DFT results

With ωB97X-D3(BJ), we obtain for gaseous Ga(tBu)2⁺ (singlet, cation of: bis(tert-butyl)gallium) a zero point energy (ZPE) of 6.615 eV. With ωB97X-D3(BJ), we obtain for gaseous GeH(CF3)⁻ (doublet, anion of: hydrido(trifluoromethyl)germanium) a zero point energy (ZPE) of 0.509 eV, a lowest vibrational frequency in the harmonic approximation of 156 1/cm and a maximum harmonic vibrational wavenumber of 1835 1/cm. With ωB97X-D3(BJ), we obtain for gaseous SbBr2(NH2) (name: amidodibromoantimony) a zero point energy (ZPE) of 0.742 eV, a lowest vibrational frequency in the harmonic approximation of 81 1/cm and a maximum harmonic vibrational wavenumber of 3652 1/cm. With ωB97X-D3(BJ), we obtain for gaseous BFBr2⁻ (doublet, anion of: dibromofluoroborane) a zero point energy (ZPE) of 0.176 eV. With ωB97X-D3(BJ), we obtain for gaseous MoFCl2 (name: dichlorofluoromolybdenum) a zero point energy (ZPE) of 0.118 eV. Calculations on gaseous ZrCl4(NH3)⁻ (doublet, anion of: amminetetrachlorozirconium) with ωB97X-D3(BJ) yield a zero point energy (ZPE) of 1.155 eV. Calculations on gaseous TaHCl⁻ (triplet, anion of: chlorohydridotantalum) with ωB97X-D3(BJ) (remark: a ground state's spin is unsure) yield a zero point energy (ZPE) of 0.133 eV. Calculations on gaseous CdH2⁺ (doublet, cation of: cadmium dihydride) with ωB97X-D3(BJ) yield a zero point energy (ZPE) of 0.159 eV. Calculations on gaseous HfCl4(py)⁺ (doublet, cation of: tetrachloro(pyridine)hafnium) with ωB97X-D3(BJ) yield a zero point energy (ZPE) of 2.633 eV. With ωB97X-D3(BJ), we obtain for gaseous Rh(hfac)(cod)⁺ (doublet, cation of: (1,5-cyclooctadiene)(hexafluoroacetylacetonato)rhodium) a zero point energy (ZPE) of 6.931 eV. With ωB97X-D3(BJ), we obtain for gaseous IrOBr2⁻ (triplet, anion of: dibromooxoiridium) a zero point energy (ZPE) of 0.105 eV. Calculations on gaseous Si(vinyl)⁻ (triplet, anion of: vinylsilicon) with ωB97X-D3(BJ) yield a zero point energy (ZPE) of 1.096 eV, a lowest vibrational frequency in the harmonic approximation of 287 1/cm and a maximum harmonic vibrational wavenumber of 3166 1/cm. With ωB97X-D3(BJ), we obtain for gaseous GeMeF2 (name: difluoro(methyl)germanium) a zero point energy (ZPE) of 1.104 eV, a lowest vibrational frequency in the harmonic approximation of 46 1/cm and a maximum harmonic vibrational wavenumber of 3198 1/cm. With ωB97X-D3(BJ), we obtain for gaseous BCl2(NMe2)⁺ (doublet, cation of: dichloro(dimethylamino)borane) a zero point energy (ZPE) of 2.412 eV. Calculations on gaseous WCl5(PMe3)⁻ (triplet, anion of: pentachloro(trimethylphosphine)tungsten) with ωB97X-D3(BJ) yield a zero point energy (ZPE) of 3.319 eV. Calculations on gaseous TeBr(NH2)⁻ (doublet, anion of: amidobromotellurium) with ωB97X-D3(BJ) yield a zero point energy (ZPE) of 0.716 eV, a lowest vibrational frequency in the harmonic approximation of 106 1/cm and a maximum harmonic vibrational wavenumber of 3603 1/cm. Calculations on gaseous InCl2(NH3)⁺ (singlet, cation of: amminedichloroindium) with ωB97X-D3(BJ) yield a zero point energy (ZPE) of 1.127 eV, a lowest vibrational frequency in the harmonic approximation of 54 1/cm and a maximum harmonic vibrational wavenumber of 3556 1/cm. Calculations on gaseous SiF2ClI (name: chlorodifluoroiodosilane) with ωB97X-D3(BJ) yield a zero point energy (ZPE) of 0.250 eV, a lowest vibrational frequency in the harmonic approximation of 131 1/cm and a maximum harmonic vibrational wavenumber of 979 1/cm. Calculations on gaseous S2F10⁻ (doublet, anion of: disulfur decafluoride) with ωB97X-D3(BJ) yield a zero point energy (ZPE) of 0.795 eV. With ωB97X-D3(BJ), we obtain for gaseous Mo(PF3)3 (name: tris(trifluorophosphine)molybdenum) a zero point energy (ZPE) of 0.902 eV. Calculations on gaseous RhF6 (name: rhodium hexafluoride) with ωB97X-D3(BJ) yield a zero point energy (ZPE) of 0.402 eV, a lowest vibrational frequency in the harmonic approximation of 178 1/cm and a maximum harmonic vibrational wavenumber of 747 1/cm. Calculations on gaseous IrO2H2 (name: dihydridodioxoiridium) with ωB97X-D3(BJ) yield a zero point energy (ZPE) of 0.576 eV, a lowest vibrational frequency in the harmonic approximation of 240 1/cm and a maximum harmonic vibrational wavenumber of 2406 1/cm. Calculations on gaseous Hf(MeCp)2Me(OMe) (name: methoxo(methyl)bis(methylcyclopentadienyl)hafnium) with ωB97X-D3(BJ) yield a zero point energy (ZPE) of 8.261 eV. With ωB97X-D3(BJ), we obtain for gaseous SeCl⁺ (triplet, cation of: selenium monochloride) a zero point energy (ZPE) of 0.035 eV and a harmonic frequency ω_e of 557 1/cm.